First-principles data

Mg30CdZnO32 (space group P4/mmm), (100) surface, ending in Mg8O8 over Mg8O8 and Mg8O8, from the bulk band edges
functional: DFT (r2SCAN)
electron affinity: 0.39 eV

orthorhombic Li<sub>5</sub>NBr<sub>2</sub>(100) (space group Immm, orthorhombic), top layer Li<sub>5</sub>NBr<sub>2</sub>, then Li<sub>5</sub>NBr<sub>2</sub>, from the bulk band edges
functional: hybrid DFT (HSE06)
electron affinity: 1.53 eV

Ca2Si5N8 (space group Cc), (110) surface, ending in SiN (out of SiN2) over N, from the bulk band edges
functional: hybrid DFT (HSE06)
electron affinity: 1.36 eV

MgNi4O8 (space group R-3m), (01-12) surface, ending in O over Ni2O2, from the bulk band edges
functional: hybrid DFT (HSE06)
electron affinity: 5.40 eV

orthorhombic Cd<sub>4</sub>TeSe<sub>3</sub>(100) (space group Pmm2, orthorhombic), top layer Cd<sub>2</sub>Se<sub>2</sub>, then Cd<sub>2</sub>TeSe, from the bulk band edges
functional: hybrid DFT (HSE06)
electron affinity: 4.63 eV

Rb2SiF6 (space group Fm-3m), (110) surface, ending in 2 F over Rb2SiF2, from the bulk band edges
functional: hybrid DFT (HSE06)
electron affinity: 0.50 eV

monoclinic Cu<sub>2</sub>Ga<sub>2</sub>TeSe<sub>3</sub>(110) (space group C2, monoclinic), top layer Se, then Ga and Se, from the bulk band edges
functional: hybrid DFT (HSE06)
electron affinity: 4.31 eV

cubic HgCd<sub>3</sub>Te<sub>4</sub> (mercury cadmium telluride) (space group P-43m, cubic), (110) surface plane, top layer HgCdTe<sub>2</sub>, then Cd<sub>2</sub>Te<sub>2</sub>, from the bulk band edges
functional: hybrid DFT (HSE06)
electron affinity: 4.53 eV

calcite CaCO<sub>3</sub>(10-14) (space group R-3c, rhombohedral), top layer O, then CaCO, from the bulk band edges
functional: hybrid DFT (HSE06)
electron affinity: 0.35 eV

Ag2ZnSnS4 (space group I-42m), (101) surface, ending in half a plane of Zn over S, from the bulk band edges
functional: DFT (r2SCAN)
electron affinity: 5.03 eV

orthorhombic AlVMoO<sub>7</sub> (aluminum vanadium molybdenum oxide) (space group Pnma, orthorhombic), (410) surface plane, top layer O, then O and 2 O, from the bulk band edges
functional: hybrid DFT (HSE06)
electron affinity: 5.17 eV

tetragonal Ba<sub>4</sub>Zr<sub>3</sub>TiO<sub>12</sub> (barium zirconium titanium oxide) (space group P4/mmm, tetragonal), (001) surface plane, top layer ZrO<sub>2</sub>, then BaO, ZrO<sub>2</sub>, BaO and ZrO<sub>2</sub>, from the bulk band edges
functional: DFT (r2SCAN)
electron affinity: 3.37 eV

orthorhombic KCaBr<sub>3</sub> (potassium calcium bromide) (space group Pnma, orthorhombic), (100) surface plane, top layer 2 Br, then K, from the bulk band edges
functional: hybrid DFT (HSE06)
electron affinity: 2.09 eV

monoclinic Sr<sub>8</sub>PtSi<sub>2</sub>O<sub>14</sub>(001) (space group C2, monoclinic), top layer SrO, then O, from the bulk band edges
functional: hybrid DFT (HSE06)
electron affinity: 0.35 eV

monoclinic Cu<sub>2</sub>(AsO<sub>4</sub>)Cl(100) (space group P2<sub>1</sub>/m, monoclinic), top layer a half layer of Cu, then Cl, from the bulk band edges
functional: DFT (r2SCAN)
electron affinity: 5.76 eV

Al2AsP (space group P-4m2), (001) surface, ending in half a plane of Al over As, from the bulk band edges
functional: hybrid DFT (HSE06)
electron affinity: 3.82 eV

tetragonal Sr<sub>4</sub>CaTe<sub>5</sub> (strontium calcium telluride) (space group I4/mmm, tetragonal), (001) surface plane, top layer SrTe, then SrTe and CaTe, from the bulk band edges
functional: r2SCAN+rVV10
electron affinity: 2.64 eV

Mn2PtS6 (space group C2/m), (20-1) surface, ending in 3 S over Mn2Pt, from the bulk band edges
functional: r2SCAN+rVV10
electron affinity: 5.36 eV

X2-Y2SiO5 (space group C2/c), (110) surface, ending in SiO2 over O, from the bulk band edges
functional: DFT (r2SCAN)
electron affinity: 1.56 eV

monoclinic Cu<sub>2</sub>CdSiSe<sub>2</sub>S<sub>2</sub>(100) (space group C2, monoclinic), top layer a half layer of Cu, then SeS, from the bulk band edges
functional: hybrid DFT (HSE06)
electron affinity: 3.58 eV

melilite-type Ca<sub>2</sub>BeSi<sub>2</sub>O<sub>7</sub>(100), top layer CaO, then SiO, from the bulk band edges
functional: hybrid DFT (HSE06)
electron affinity: -1.27 eV

triclinic BiTe<sub>2</sub>Br<sub>4</sub>(010) (space group P-1, triclinic), top layer Br, then BiBr, from the bulk band edges
functional: r2SCAN+rVV10
electron affinity: 5.66 eV

tetragonal NaAlTe<sub>2</sub> (sodium aluminum telluride) (space group I4/mcm, tetragonal), (110) surface plane, top layer a half layer of Na, then Te, from the bulk band edges
functional: r2SCAN+rVV10
electron affinity: 2.35 eV

monoclinic Pb<sub>2</sub>CrF<sub>7</sub> (lead chromium fluoride) (space group P2<sub>1</sub>/c, monoclinic), (10-2) surface plane, top layer F, then F, F and F, from the bulk band edges
functional: r2SCAN+U
electron affinity: 3.48 eV